Relaxed structures from a DFT study of an O vacancy near the interface of SiO2 on the polar faces of Al0.25Ga0.75N

They can include metastable forms and reference structures, such as a clean host or a free molecule. Learned potentials proposed many of the starting structures, and made any amorphous part.

A periodic cell (Al20Ga59H6N75O72Si33, charge +1, net moment 1 μB), relaxed in r2SCAN:
265
Lattice="11.4786 0 0 -0.4415 11.4701 0 0.8757 -0.6175 24.9292" pbc="T T T"
N 2.204 8.727 0.318
N 8.395 7.134 0.493
N 4.543 10.979 0.531
N 9.327 4.098 0.604
N 0.084 6.399 0.572
N 5.338 7.844 0.647
N 6.169 4.811 0.697
N 3.237 5.633 0.659
N 1.78 0.289 0.762
N 7.149 1.831 0.819
N 0.958 3.313 0.778
N 10.666 9.485 0.771
N 7.698 10.245 0.768
N 10.296 1.063 0.865
N 4.045 2.608 0.896
Ga 7.95 5.332 1.23
Ga 1.86 6.934 1.216
Ga 10.197 7.649 1.198
Ga 4.034 9.222 1.183
Al 0.959 9.964 1.227
Ga 6.714 0.017 1.315
Ga 3.649 0.761 1.253
Ga 11.073 4.617 1.289
Ga 7.125 8.459 1.308
Al 0.52 1.565 1.398
Ga 8.936 2.326 1.359
Ga 2.711 3.887 1.386
Al 4.954 6.089 1.353
Al 9.398 10.786 1.385
Ga 5.826 3.086 1.464
N 1.024 9.91 3.129
N 3.64 0.791 3.22
N 11.096 4.637 3.214
N 7.956 5.386 3.198
N 4.931 6.154 3.238
N 1.896 6.946 3.177
N 10.201 7.653 3.152
N 7.076 8.43 3.229
N 4.025 9.162 3.162
N 9.361 10.737 3.248
N 6.693 0.033 3.253
N 0.555 1.582 3.255
N 8.898 2.354 3.291
N 2.732 3.937 3.306
N 5.827 3.146 3.366
Ga 1.871 0.265 3.837
Ga 0.089 6.422 3.843
Al 5.342 7.925 3.844
Al 2.302 8.696 3.834
Ga 10.698 9.443 3.817
Ga 10.246 1.07 3.883
Ga 7.134 1.823 3.937
Ga 4.043 2.59 3.916
Ga 0.958 3.375 3.906
Ga 9.317 4.153 3.895
Al 6.242 4.911 3.901
Al 3.187 5.683 3.877
Ga 8.436 7.159 3.86
Ga 7.58 10.225 3.888
Ga 4.49 10.968 3.882
N 5.333 7.976 5.742
N 2.328 8.684 5.743
N 10.687 9.464 5.748
N 1.857 0.294 5.772
N 10.233 1.079 5.805
N 4.037 2.604 5.848
N 0.921 3.407 5.83
N 9.368 4.174 5.832
N 6.248 4.922 5.788
N 3.156 5.708 5.771
N 0.116 6.404 5.797
N 8.443 7.193 5.797
N 7.539 10.27 5.825
N 4.516 10.965 5.84
N 7.112 1.804 5.864
Al 6.687 0.054 6.45
Ga 0.529 1.585 6.426
Ga 8.9 2.361 6.439
Ga 2.71 3.916 6.445
Al 11.107 4.656 6.43
Al 1.857 6.939 6.399
Ga 10.223 7.692 6.417
Al 4.058 9.206 6.418
Ga 0.976 9.973 6.399
Ga 9.35 10.747 6.401
Ga 3.616 0.802 6.456
Ga 5.816 3.144 6.489
Ga 7.999 5.417 6.505
Ga 4.934 6.195 6.491
Ga 7.102 8.464 6.459
N 6.686 0.096 8.336
N 11.108 4.641 8.308
N 1.862 6.932 8.291
N 10.194 7.718 8.345
N 4.099 9.191 8.322
N 0.974 10.04 8.335
N 9.35 10.757 8.321
N 3.584 0.858 8.413
N 0.555 1.56 8.355
N 8.889 2.37 8.356
N 5.782 3.201 8.444
N 2.751 3.89 8.382
N 7.071 8.453 8.409
N 7.951 5.406 8.455
N 4.989 6.202 8.477
Ga 10.222 1.085 8.944
Ga 11.533 6.44 8.921
Ga 2.291 8.74 8.926
Al 1.832 0.31 8.961
Ga 7.125 1.893 9.039
Al 4.046 2.651 8.971
Ga 0.964 3.37 9.006
Ga 9.343 4.147 9.021
Ga 3.199 5.666 9.047
Ga 10.676 9.498 8.998
Ga 7.578 10.261 8.957
Ga 4.498 10.999 8.965
Ga 8.44 7.205 9.083
Al 5.366 7.969 9.103
Al 6.245 4.92 9.169
N 4.027 2.659 10.842
N 11.571 6.482 10.838
N 2.29 8.699 10.85
N 1.823 0.342 10.859
N 10.219 1.126 10.855
N 0.944 3.317 10.941
N 9.368 4.105 10.939
N 10.651 9.531 10.928
N 7.595 10.299 10.869
N 4.469 10.994 10.947
N 7.175 1.922 10.992
N 3.14 5.709 11.043
N 8.456 7.213 11.023
N 5.336 8.04 11.052
Ga 3.6 0.87 11.239
N 6.243 4.918 11.159
Al 1.81 6.968 11.209
Ga 6.704 0.111 11.492
Al 0.492 1.552 11.476
Ga 11.15 4.673 11.5
Ga 9.353 10.822 11.454
Al 8.951 2.371 11.568
Ga 7.171 8.543 11.648
Al 3.954 9.258 11.572
Ga 5.743 3.066 11.713
Ga 2.681 3.867 11.699
Ga 8.113 5.404 11.717
Ga 10.248 7.744 11.683
Ga 0.953 10.005 11.679
Ga 4.913 6.244 11.826
O 11.758 1.136 13.147
H 2.719 3.782 13.229
O 11.431 5.118 13.241
H 10.452 7.843 13.197
O 3.32 9.379 13.184
O 6.94 -0.001 13.267
O 9.303 2.223 13.272
O 5.124 2.354 13.335
O 8.75 5.328 13.431
O 7.557 8.999 13.401
O 9.153 11.128 13.63
O 4.87 6.41 13.68
Si 10.347 1.188 13.917
Si 7.579 10.507 13.951
Si 10.161 5.265 14.206
Si 3.378 9.392 14.762
Si 5.326 2.544 14.921
O 6.499 3.685 15.025
Si 4.262 6.519 15.167
O 10.269 6.58 15.211
O 4.547 10.373 15.167
O 10.281 4.055 15.292
O 3.114 5.38 15.386
O 3.455 7.927 15.387
O 10.76 1.513 15.471
O 1.969 10.02 15.481
O 7.196 10.661 15.524
O 3.946 2.957 15.73
O 5.879 1.257 15.754
O 1.315 3.309 15.876
Si 6.143 -0.315 15.956
Si 11.202 2.995 16.054
O 7.999 5.635 16.114
Si 2.768 4 16.157
Si 7.317 4.152 16.32
O 5.348 6.547 16.421
Si 9.202 6.716 16.393
O 10.956 10.027 16.483
O 8.892 8.333 16.585
Si 1.013 10.281 16.676
O 8.297 2.998 16.901
Si 9.627 9.518 17.384
O 6.203 4.345 17.497
O 5.491 10.658 17.474
O 10.791 3.019 17.64
O 2.688 4.441 17.739
Si 5.849 5.886 17.829
O 8.714 10.779 17.797
O 9.748 6.294 17.867
O 1.583 10.777 18.059
Si 9.263 2.97 18.208
O 7.189 6.429 18.629
O 10.344 9.034 18.764
O 4.62 5.901 18.883
Si 8.682 5.85 19.01
Si 5.313 10.947 19.031
O 9.096 1.614 19.078
Si 3.486 4.767 19.1
Si 8.728 0.053 19.201
O 4.773 0.752 19.183
O 8.833 4.236 19.151
O 4.14 3.361 19.512
O 7.193 -0.112 19.59
Si 1.955 -0.173 19.665
O 2.352 1.383 19.73
O 4.732 9.575 19.73
Si 3.911 1.858 19.979
O 2.569 7.967 20.183
Si 10.366 9.821 20.196
O 11.532 10.939 20.185
O 2.596 5.353 20.355
O 9.133 6.554 20.396
O 9.047 10.713 20.39
O 2.526 10.507 20.628
O 11.813 6.46 20.709
Si 3.5 9.22 20.7
Si 1.912 6.693 20.913
Si 10.4 7.037 21.246
O 10.555 8.65 21.283
O 4.336 1.885 21.523
O 5.757 -0.322 22.033
O 3.812 8.784 22.239
Si 5.198 1.069 22.589
O 1.931 7.046 22.648
O 10.198 6.429 22.758
O 11.437 4.083 23.149
O 5.342 4.166 23.148
O 6.162 8.562 23.146
O 10.094 1.804 23.325
O 8.715 4.012 23.282
O 2.731 4.572 23.297
O 1.476 0.725 23.37
O 6.361 1.85 23.402
O 7.374 6.196 23.376
Si 2.82 8.305 23.442
O 8.72 8.289 23.419
O 4.609 6.56 23.466
O 1.911 9.68 23.516
Ga 5.967 10.301 23.493
O 7.702 10.861 23.5
Ga 1.13 5.331 23.644
O 10.277 10.276 23.556
O 4.051 0.492 23.66
Si 10.122 3.352 23.722
Ga 6.973 3.631 23.698
Si 8.905 6.723 23.707
Ga 11.213 0.517 23.826
Si 4.177 4.996 23.803
Si 6.107 7.157 23.808
Si 2.627 -0.214 23.933
Si 8.796 9.8 23.932
H 7.984 1.183 24.724
H 1.879 2.671 24.683
H 11.464 8.991 24.684
H 5.036 2.044 24.815

A periodic cell (Al20Ga59H6N75O72Si33, charge +2), relaxed in HSE06:
265
Lattice="11.4786 0 0 -0.4415 11.4701 0 0.8757 -0.6175 24.9292" pbc="T T T"
N 3.125 5.766 0.514
N 2.23 8.939 0.454
N 8.424 7.252 0.557
N 4.574 11.11 0.579
N 9.308 4.2 0.693
N 6.144 4.941 0.689
N 0.053 6.507 0.68
N 5.357 7.977 0.673
N 0.942 3.441 0.836
N 7.73 10.333 0.792
N 1.837 0.483 0.853
N 10.305 1.17 0.932
N 7.162 1.941 0.857
N 4.065 2.743 0.929
N 10.707 9.621 0.855
Ga 1.822 7.101 1.218
Ga 4.038 9.355 1.22
Ga 6.754 0.12 1.339
Ga 3.697 0.896 1.328
Ga 11.065 4.739 1.329
Ga 7.934 5.446 1.259
Al 4.904 6.207 1.304
Ga 10.217 7.789 1.294
Ga 7.142 8.561 1.348
Al 0.987 10.147 1.325
Ga 8.942 2.427 1.414
Ga 2.703 4.014 1.365
Al 9.418 10.894 1.434
Al 0.523 1.699 1.466
Ga 5.843 3.209 1.472
N 7.96 5.477 3.231
N 4.92 6.239 3.212
N 1.91 7.043 3.199
N 10.215 7.754 3.234
N 4.048 9.257 3.205
N 1.044 10.025 3.214
N 6.721 0.116 3.283
N 3.674 0.887 3.283
N 0.57 1.675 3.322
N 8.911 2.437 3.346
N 2.744 4.038 3.301
N 11.102 4.728 3.268
N 7.092 8.513 3.267
N 9.377 10.821 3.301
N 5.848 3.237 3.381
Ga 1.899 0.368 3.887
Ga 10.259 1.155 3.919
Ga 4.064 2.698 3.927
Ga 0.974 3.477 3.927
Ga 9.326 4.239 3.924
Al 6.245 5 3.905
Al 3.194 5.774 3.885
Ga 0.111 6.506 3.872
Ga 8.445 7.24 3.897
Al 5.353 8.002 3.85
Al 2.327 8.782 3.867
Ga 10.718 9.538 3.87
Ga 7.596 10.304 3.919
Ga 4.524 11.048 3.913
Ga 7.145 1.905 3.96
N 1.893 0.352 5.827
N 10.26 1.13 5.846
N 6.27 4.979 5.8
N 3.184 5.761 5.788
N 0.146 6.459 5.835
N 8.469 7.244 5.835
N 5.363 8.02 5.759
N 2.356 8.738 5.79
N 10.718 9.52 5.807
N 7.133 1.855 5.891
N 4.067 2.668 5.866
N 0.956 3.466 5.858
N 9.391 4.228 5.866
N 7.565 10.318 5.861
N 4.55 11.016 5.873
Ga 0.557 1.645 6.436
Al 11.135 4.705 6.447
Al 1.887 6.979 6.416
Ga 10.251 7.735 6.435
Al 4.099 9.252 6.428
Ga 1.008 10.029 6.425
Ga 9.371 10.798 6.42
Al 6.718 0.102 6.475
Ga 3.664 0.862 6.464
Ga 8.922 2.412 6.453
Ga 5.846 3.199 6.499
Ga 2.741 3.969 6.461
Ga 8.021 5.464 6.52
Ga 4.961 6.242 6.501
Ga 7.128 8.508 6.478
N 11.148 4.659 8.331
N 1.906 6.939 8.322
N 4.15 9.205 8.343
N 9.379 10.771 8.346
N 6.723 0.109 8.367
N 3.645 0.883 8.429
N 0.595 1.586 8.371
N 8.926 2.382 8.372
N 2.794 3.909 8.404
N 10.232 7.728 8.374
N 7.113 8.462 8.435
N 1.016 10.065 8.397
N 5.83 3.217 8.461
N 7.989 5.419 8.474
N 5.031 6.212 8.494
Al 1.898 0.368 8.927
Ga 10.26 1.1 8.94
Ga 0.092 6.45 8.937
Ga 2.358 8.734 8.885
Al 4.099 2.673 8.98
Ga 1.007 3.388 9.014
Ga 9.38 4.153 9.024
Ga 10.681 9.504 8.976
Ga 7.607 10.27 8.975
Ga 4.542 11.011 8.988
Ga 7.168 1.903 9.054
Ga 3.256 5.672 9.064
Ga 8.477 7.204 9.1
Al 5.414 7.968 9.118
Al 6.29 4.926 9.186
N 10.272 1.095 10.843
N 4.088 2.66 10.848
N 2.325 8.692 10.848
N 1.914 0.347 10.862
N 9.424 4.075 10.939
N 0.146 6.465 10.861
N 7.646 10.266 10.888
N 7.234 1.885 11.01
N 0.998 3.285 10.951
N 8.521 7.183 11.046
N 10.709 9.52 10.962
N 4.512 10.965 10.988
N 3.198 5.706 11.071
N 5.378 8.005 11.069
N 6.304 4.883 11.179
Al 1.86 6.94 11.216
Ga 1.019 10.017 11.205
Ga 3.706 0.885 11.289
Ga 6.762 0.081 11.532
Al 0.526 1.527 11.474
Ga 11.198 4.638 11.5
Ga 9.382 10.813 11.48
Al 9.014 2.339 11.563
Ga 7.217 8.502 11.645
Al 4.017 9.22 11.605
Ga 5.808 3.025 11.731
Ga 2.731 3.853 11.7
Ga 8.172 5.361 11.735
Ga 10.299 7.697 11.72
Ga 4.987 6.202 11.866
O 11.802 0.904 13.086
O 9.408 2.113 13.248
H 2.799 3.706 13.224
O 11.504 5.019 13.244
H 10.563 7.838 13.232
O 3.312 9.153 13.195
O 6.971 -0.114 13.3
O 5.191 2.119 13.287
O 8.837 5.2 13.431
O 7.586 8.887 13.401
O 9.165 11.008 13.604
O 5.063 6.28 13.72
Si 10.404 1.032 13.883
Si 7.594 10.379 13.974
Si 10.238 5.093 14.217
Si 3.425 9.125 14.778
Si 5.405 2.245 14.892
O 6.633 3.326 15.002
O 3.248 5.14 15.235
Si 4.408 6.283 15.194
O 4.569 10.127 15.191
O 10.369 3.849 15.265
O 10.336 6.371 15.251
O 10.844 1.305 15.422
O 3.583 7.68 15.425
O 1.964 9.7 15.409
O 7.213 10.458 15.547
O 4.009 2.705 15.618
O 1.387 3.089 15.734
O 5.865 0.968 15.803
Si 11.294 2.779 16.011
Si 2.846 3.77 15.995
Si 5.711 10.87 16.039
O 8.09 5.299 16.119
Si 7.451 3.794 16.3
Si 9.256 6.403 16.43
O 10.942 9.688 16.362
O 5.428 6.209 16.51
O 8.874 7.992 16.634
Si 0.986 9.989 16.577
O 8.446 2.652 16.872
Si 9.673 9.184 17.346
O 6.349 3.969 17.473
O 2.757 4.244 17.545
O 5.519 10.269 17.532
O 10.919 2.722 17.603
O 8.778 10.437 17.778
Si 5.988 5.484 17.882
O 9.845 5.955 17.873
O 1.538 10.573 17.916
Si 9.399 2.599 18.189
O 7.332 6.002 18.73
O 10.475 8.715 18.676
Si 3.588 4.228 18.906
O 4.76 5.35 18.928
O 9.215 1.235 19.046
O 4.132 2.721 19.003
Si 8.861 5.457 19.059
Si 5.422 10.451 19.132
Si 8.828 -0.323 19.201
O 8.982 3.845 19.155
O 4.855 0.203 19.342
Si 1.598 10.792 19.583
O 6.864 10.939 19.61
O 2.516 0.806 19.938
Si 4.026 1.433 19.926
O 4.909 9.102 19.933
Si 10.496 9.458 20.13
O 11.599 10.623 20.14
O 2.635 4.561 20.179
O 2.434 9.57 20.175
O 9.508 6.07 20.427
O 9.148 10.295 20.361
O 3.124 7.084 20.645
Si 3.604 8.643 20.797
Si 2.335 5.778 21.16
O 0.704 5.984 21.22
O 10.817 8.269 21.155
Si 10.702 6.677 21.307
O 4.523 1.94 21.367
O 5.75 -0.233 22.14
O 3.683 8.799 22.412
Si 5.261 1.213 22.593
O 2.742 5.249 22.749
O 10.31 6.394 22.895
O 5.245 4.208 23.119
O 6.283 8.7 23.152
O 1.497 7.472 23.32
O 10.11 1.928 23.393
O 6.433 2.001 23.379
O 8.756 4.137 23.356
O 11.557 4.159 23.39
O 7.456 6.321 23.415
O 4.772 6.693 23.437
O 8.88 8.375 23.418
O 8.206 -0.515 23.544
O 1.486 1.023 23.54
Si 2.622 8.555 23.628
O 1.929 10.027 23.597
Ga 6.018 10.416 23.558
O 10.338 10.393 23.592
O 4.051 0.816 23.668
Ga 6.965 3.779 23.685
Si 4.172 5.221 23.657
Ga 0.832 5.785 23.686
Si 10.157 3.463 23.816
Si 8.984 6.82 23.767
Si 6.206 7.311 23.835
Ga 11.23 0.638 23.883
Si 2.667 0.083 24.032
Si 8.862 9.89 23.951
H 1.782 2.743 24.745
H 8.022 1.297 24.762
H 5.032 2.138 24.848
H 11.526 9.095 24.765

A periodic cell (Al20Ga59H6N75O72Si33, charge +2), relaxed in HSE06:
265
Lattice="11.4786 0 0 -0.4415 11.4701 0 0.8757 -0.6175 24.9292" pbc="T T T"
N 2.247 8.743 0.346
N 8.429 7.158 0.512
N 9.365 4.123 0.632
N 0.125 6.422 0.598
N 4.581 11.004 0.564
N 6.203 4.835 0.723
N 3.273 5.657 0.685
N 5.372 7.87 0.677
N 1.826 0.31 0.792
N 7.186 1.857 0.85
N 0.996 3.335 0.805
N 10.706 9.507 0.802
N 7.734 10.268 0.815
N 10.334 1.088 0.896
N 4.083 2.627 0.923
Ga 7.985 5.357 1.242
Ga 1.899 6.958 1.237
Ga 10.233 7.671 1.213
Ga 4.068 9.246 1.203
Al 1.001 9.982 1.24
Ga 6.752 0.043 1.338
Ga 3.689 0.782 1.278
Ga 11.112 4.641 1.306
Ga 7.16 8.479 1.325
Al 0.561 1.585 1.417
Ga 8.974 2.351 1.377
Ga 2.751 3.909 1.401
Al 4.991 6.113 1.371
Al 9.44 10.81 1.41
Ga 5.861 3.111 1.484
N 3.678 0.814 3.249
N 11.133 4.661 3.235
N 7.993 5.41 3.215
N 1.932 6.969 3.203
N 10.237 7.675 3.174
N 7.112 8.451 3.25
N 4.061 9.186 3.187
N 1.063 9.931 3.153
N 6.73 0.056 3.279
N 0.594 1.603 3.278
N 8.936 2.377 3.314
N 2.769 3.961 3.325
N 4.968 6.177 3.259
N 9.4 10.758 3.276
N 5.865 3.169 3.388
Ga 1.91 0.284 3.848
Ga 10.737 9.463 3.827
Ga 10.283 1.094 3.89
Ga 7.171 1.846 3.948
Ga 4.081 2.617 3.924
Ga 0.994 3.401 3.912
Ga 9.353 4.177 3.903
Al 6.28 4.935 3.91
Al 3.225 5.707 3.889
Ga 0.126 6.444 3.853
Ga 8.469 7.181 3.871
Al 5.379 7.947 3.854
Al 2.341 8.716 3.851
Ga 7.615 10.246 3.898
Ga 4.53 10.989 3.894
N 1.895 0.314 5.796
N 10.27 1.1 5.82
N 0.958 3.429 5.84
N 9.402 4.197 5.845
N 6.285 4.947 5.801
N 3.194 5.729 5.786
N 0.15 6.427 5.814
N 8.478 7.217 5.814
N 5.373 7.997 5.757
N 2.363 8.707 5.772
N 10.726 9.486 5.771
N 7.577 10.29 5.843
N 7.149 1.827 5.879
N 4.074 2.628 5.861
N 4.555 10.987 5.858
Ga 3.661 0.827 6.45
Ga 0.564 1.611 6.421
Ga 8.936 2.384 6.439
Ga 2.745 3.936 6.443
Al 11.143 4.675 6.431
Al 1.891 6.952 6.398
Ga 10.256 7.711 6.418
Al 4.103 9.228 6.417
Ga 1.011 9.997 6.405
Ga 9.383 10.77 6.399
Al 6.727 0.077 6.455
Ga 5.854 3.169 6.486
Ga 8.035 5.44 6.507
Ga 4.973 6.219 6.491
Ga 7.137 8.486 6.466
N 6.724 0.117 8.348
N 11.143 4.659 8.313
N 1.897 6.941 8.302
N 4.142 9.212 8.329
N 9.383 10.777 8.33
N 3.633 0.883 8.417
N 0.59 1.587 8.359
N 8.927 2.389 8.36
N 5.822 3.228 8.446
N 2.784 3.909 8.384
N 10.225 7.739 8.358
N 7.104 8.475 8.425
N 1.012 10.063 8.375
N 7.988 5.431 8.463
N 5.026 6.229 8.485
Al 1.885 0.364 8.919
Ga 10.257 1.106 8.937
Ga 0.08 6.453 8.912
Ga 2.35 8.736 8.869
Ga 7.163 1.92 9.033
Al 4.088 2.681 8.959
Ga 0.999 3.394 9.006
Ga 9.375 4.166 9.014
Ga 3.247 5.675 9.037
Ga 10.684 9.514 8.973
Ga 7.611 10.282 8.961
Ga 4.54 11.021 8.961
Ga 8.467 7.224 9.089
Al 5.403 7.991 9.116
Al 6.282 4.946 9.167
N 10.259 1.138 10.845
N 4.061 2.691 10.83
N 0.119 6.495 10.832
N 2.316 8.701 10.831
N 1.887 0.365 10.857
N 0.976 3.324 10.948
N 9.4 4.127 10.931
N 7.645 10.316 10.876
N 7.212 1.947 10.987
N 3.178 5.729 11.031
N 8.494 7.246 11.035
N 10.707 9.563 10.961
N 4.508 11.015 10.951
N 5.347 8.078 11.082
Ga 3.678 0.912 11.243
N 6.275 4.949 11.159
Al 1.837 6.953 11.175
Ga 1.027 10.031 11.241
Ga 6.754 0.136 11.485
Al 0.513 1.568 11.478
Ga 11.174 4.68 11.506
Ga 9.38 10.859 11.487
Al 8.993 2.392 11.553
Al 3.97 9.304 11.6
Ga 5.782 3.097 11.704
Ga 2.715 3.888 11.693
Ga 8.143 5.422 11.709
Ga 10.285 7.736 11.698
Ga 7.2 8.571 11.662
Ga 4.941 6.265 11.832
O 11.801 1.029 13.119
O 3.103 9.548 13.128
O 9.401 2.238 13.24
H 2.747 3.817 13.226
O 11.447 5.157 13.235
H 10.555 7.9 13.205
O 6.985 0.041 13.255
O 5.121 2.383 13.304
O 8.78 5.352 13.414
O 7.568 9.033 13.411
O 9.612 -0.329 13.633
O 4.863 6.443 13.677
Si 10.402 1.182 13.908
Si 7.588 10.536 13.965
Si 10.179 5.289 14.205
Si 3.324 9.464 14.709
Si 5.309 2.575 14.893
O 6.499 3.693 14.997
O 4.603 10.337 15.017
Si 4.232 6.574 15.153
O 10.271 6.604 15.201
O 10.295 4.073 15.274
O 3.392 7.975 15.267
O 10.82 1.537 15.444
O 3.096 5.432 15.387
O 2.003 10.132 15.522
O 7.175 10.702 15.527
O 5.812 1.258 15.704
O 3.936 3.011 15.689
Si 6.097 -0.306 15.906
O 1.319 3.351 15.882
Si 11.212 3.025 16.052
O 7.979 5.686 16.072
Si 2.769 4.046 16.156
Si 7.299 4.204 16.288
O 5.293 6.638 16.423
Si 9.194 6.748 16.374
O 10.994 10.04 16.477
O 8.916 8.368 16.563
Si 1.032 10.338 16.715
O 8.28 3.06 16.875
O 6.166 4.41 17.437
Si 9.654 9.544 17.369
O 5.335 10.673 17.405
O 10.768 3.036 17.623
O 2.703 4.468 17.736
O 8.754 10.819 17.746
Si 5.822 5.942 17.81
O 9.724 6.313 17.844
O 1.575 10.829 18.099
Si 9.238 3.007 18.184
O 7.175 6.462 18.602
O 10.353 9.074 18.756
O 4.613 5.928 18.883
O 9.05 1.645 19.035
Si 8.663 5.878 18.992
Si 5.264 10.967 18.975
Si 8.715 0.078 19.137
O 8.81 4.265 19.132
Si 3.48 4.797 19.109
O 4.76 0.788 19.183
O 7.175 -0.129 19.459
O 4.12 3.391 19.534
Si 1.944 -0.14 19.713
O 4.705 9.61 19.71
O 2.35 1.409 19.788
Si 3.913 1.886 20.004
O 2.566 7.995 20.186
Si 10.34 9.86 20.188
O 11.52 10.963 20.215
O 2.578 5.389 20.348
O 9.023 10.759 20.341
O 9.128 6.573 20.373
O 11.807 6.527 20.726
Si 3.495 9.243 20.701
O 2.518 10.525 20.655
Si 1.907 6.729 20.92
Si 10.375 7.074 21.239
O 10.486 8.689 21.276
O 4.374 1.91 21.535
O 5.816 -0.28 22.058
O 3.833 8.799 22.23
Si 5.231 1.099 22.606
O 10.176 6.466 22.746
O 1.96 7.061 22.66
O 11.457 4.142 23.18
O 5.39 4.238 23.165
O 6.165 8.594 23.186
O 8.748 4.036 23.323
O 2.773 4.593 23.33
O 1.516 0.727 23.412
O 10.152 1.839 23.356
O 6.37 1.897 23.432
O 7.388 6.226 23.403
O 4.615 6.61 23.509
Si 2.876 8.307 23.455
O 8.719 8.318 23.473
Ga 6.006 10.336 23.517
O 8.182 -0.581 23.558
O 1.974 9.687 23.562
O 10.309 10.291 23.614
O 4.09 0.506 23.676
Si 10.16 3.385 23.749
Ga 7.003 3.666 23.717
Ga 1.179 5.358 23.667
Si 8.917 6.751 23.728
Si 4.212 5.033 23.83
Si 6.128 7.189 23.839
Ga 11.252 0.535 23.853
Si 2.675 -0.204 23.963
Si 8.827 9.824 23.983
H 1.916 2.685 24.713
H 11.5 9.023 24.718
H 8.022 1.206 24.757
H 5.08 2.054 24.842
